Computed values

Calculations on the initial uptake of (cyclopentadienyl)tris(dimethylamido)hafnium with no inhibitor on Cu(111) (clean) vs. a-HfO₂ (6.7 OH nm⁻²) (precursor partial pressure 10 Pa) with transition-state theory on r²SCAN+rVV10 (no better than guessing on published processes) (remark: this method missed its lab check on sticking probabilities; first steps on ideal surfaces, not a film's selectivity; one patch of a glass that a learned potential made; this approach missed its lab check on selectivity; uptake on Cu(111) may be too high) yield a base-10 logarithm of the uptake rate on Cu(111) relative to HfO₂ at 150 °C of 0.0, a base-10 logarithm of the uptake rate on Cu(111) relative to HfO₂ at 250 °C of -0.1 and a base-10 logarithm of the uptake rate on Cu(111) relative to HfO₂ at 350 °C of -0.8.
With PBEsol on r²SCAN+rVV10 geometries, we obtain for an unsupported 8-cation-layer (101) slab cleaved from ferroelectric o-HfO₂ (Pca21) (top and bottom surfaces each losing 3 O per 36 Å² cell and gaining 2 F per O lost, polar direction c) (remark: not checked against measurements) an energy of the uncleaved crystal above the bulk monoclinic phase (space group P21/c) of 60.0 meV per cation.
With LAK + Boltzmann transport with a constant relaxation time, we obtain for dinickel germanide (P6₃/mmc, #194) (r2SCAN-relaxed structure) (remark: the same calculation in r2SCAN missed its lab check on Hall coefficients for a constant mean free path; the lattice has imaginary phonons at 295 K in one or more functionals) a low-field ordinary Hall constant at 295 K for a field applied along the a direction (positive if hole-like) of 0.359 ×10⁻¹⁰ m³/C, a low-field ordinary Hall coeff. (295 K, B ∥ c, n-type negative) of 1.96 ×10⁻¹⁰ m³/C and a 295 K ordinary Hall coeff. (low field, avg. over directions, − for electrons, + for holes) of 0.892 ×10⁻¹⁰ m³/C.
With DFT-r2SCAN, we obtain for an O atom (neighbours Ga at 1.85 Å (which has 4 O), Ga at 1.88 Å (4 O), Zn at 2.05 Å (5 O); 2.61 Å from the defect) at interstitial H (charge -1; as H on metal; nearest metals Ga at 1.7 Å, Ga at 2.0 Å, Zn at 2.9 Å, Ga at 2.9 Å and Ga at 3.4 Å) in low-density amorphous structure of InGaZnO₄ at 5.53 grams per cubic centimetre (remark: not checked against measurements; a learned potential made the glass; usually not the lowest form at this charge; includes a lasting rearrangement of the glass; without the cell's charged background, about 0.2 eV higher per unit of positive charge; with the core hole its sign may differ) an initial-state chemical shift of the O 1s binding energy from its mean in the defect-free film of -0.30 eV and an initial-state ΔBE(O 1s) vs. the same atom without the defect of -0.73 eV.
Calculations on the gas-phase dissociative electron attachment e⁻ + EtNH2 → C2H5 + NH2⁻ (parent molecule: ethylamine) with ωB97M-V//ωB97X-D3(BJ) (remark: not checked against measurements) yield a thermochemical onset at 0 K of 2.92 eV.
With rev-vdW-DF2//r²SCAN+rVV10, we obtain for the etch step *RuO2Cl + *Cl → RuO2Cl2(g) (the Ru is an adatom, and takes Cl from the terrace) on Ru(0001) with 1.0 Cl per nm² on its terrace (1.01 nm² cell) (remark: not checked against measurements; the initial surface has a lower form) a reaction energy including product desorption of 5.81 eV.
Calculations on Rh-terminated Pnma Rh2Si(001) with a flat, clean surface (terminated with the top layer 0.66 Å above the next ((Si)) layer, (1×1) surface cell) with PBEsol + Boltzmann transport (remark: the same calculation in r2SCAN missed its lab check on pure metals) yield a diffusivity of surface scattering, 1 - p (0 if perfectly specular) of 0.273, an excess resistivity × film thickness per surface, thick-film limit, mean over current directions of 7.63 μΩ cm nm, a (ρ_film − ρ0)·t/2 for a thick film with two identical surfaces, j ∥ [010] of 8.09 μΩ cm nm, a (ρ_film − ρ0)·t/2 for a thick film with two identical surfaces, j ∥ [100] of 7.13 μΩ cm nm, a complement of the specularity parameter, 1 - p, before structural relaxation (0 for specular scattering) of 0.262 and a Δρ·d per surface, thick-film limit, p = 0 of 27.92 μΩ cm nm.
Calculations on PdAl₂ (Fm-3m, #225) with PBEsol + Boltzmann transport with electron-phonon scattering (remark: the same calculation in r2SCAN missed its lab check on Hall coefficients for a constant mean free path) yield an ordinary RH (295 K, B → 0) of 0.770 ×10⁻¹⁰ m³/C and a phonon-limited Hall mobility μH at 295 K of 13 cm²/Vs.
With HSE06 on r²SCAN geometries, we obtain for an O atom (bonded to 2 In and 2 Zn; 3.42 Å from the defect) at an O vacancy holding one H (charge -1; as H on metal; the missing O was bonded to 4 Zn; nearest metals Zn at 1.8 Å, Zn at 1.9 Å, Zn at 2.1 Å, Zn at 2.7 Å and Zn at 3.1 Å) in amorphous In-Zn-O with In:Zn = 1:5 (remark: such values missed their lab check; a learned potential made the glass; it may ionize in a larger cell; metals trap two of the electrons, and in HSE06 such forms are almost never as stable as charge +1) a C_Q (e²qQ/h) of ¹⁷O of -2.72 MHz.
Calculations on V_O near the a-HfO₂/a-SiO₂ interface, model 2 (1.0 Å into the amorphous HfO2 from interface 1, total charge +1, reaction: H in the O vacancy → the vacancy + H on a nearby anion) with r²SCAN + harmonic transition-state theory (remark: one path at one site in one model; only H's modes are counted; no tunnelling; not checked against measurements) yield a ratio of forward rate constants for H and D, kf(H)/kf(D), at 125 °C of 1.6 and a ratio of forward rate constants for H and D, kf(H)/kf(D), at 400 °C of 1.5.
Calculations on the dissociation step CH₂NH₂(a) → CH₂(a) + NH₂(a) on the Si-terminated (10-11) slab of hexagonal MoSi₂ with harmonic transition-state theory on rev-vdW-DF2 (remark: this method missed its lab check on barriers) yield a log10 of the backward rate constant in site⁻¹ s⁻¹ at 300 °C and unit coverages of -6.4.
Calculations on the reaction Ga(CH3)2* + F* → GaF(CH3)2(g) at the added Ga atom (originally bonded to 6 F) on GaF3(01-12) with one added GaF3 unit (2.01 nm² cell) with HSE06-D3(BJ)//r²SCAN+rVV10 (remark: not checked against measurements; a state may be metastable) yield an energy required for desorption of the etch product of 2.51 eV.